| Compound | Symmetry | Method | Result |
|---|---|---|---|
| Be9Sc2N8 | P63/mmc, no. 194 | r²SCAN | crystallographic density D_x 3.18 g/cm3; energy relative to the most stable decomposition products 82 meV per atom; crystal binding energy relative to isolated atoms 5.58 eV/atom |
| CoNi2 | R-3m, no. 166 | r²SCAN | crystallographic density D_x 9.23 g/cm3; energy relative to the most stable decomposition products 27 meV per atom; crystal binding energy relative to isolated atoms 4.64 eV/atom; density of states at the Fermi level 0.92 per eV per atom |